DFT results

With HSE06 ΔSCF on r²SCAN+rVV10 geometries, we obtain for a surface Mg atom (bonded to 5 O, and to N of the adsorbate; 0.1 Å above the adsorbate-free surface's top heavy atom) beside intact adsorbed SiMe3(NMe2) on bare MgO(100) (coverage 0.71 per nm²) (remark: its lab check passed, but had no case like this) a ΔBE(Mg 2p3/2) vs. the substrate peak of 0.56 eV.